Calculated properties

Nb2S5 [I4/mmm, No. 139]
functional: LDA
formation energy from the elements: -0.6 eV atom⁻¹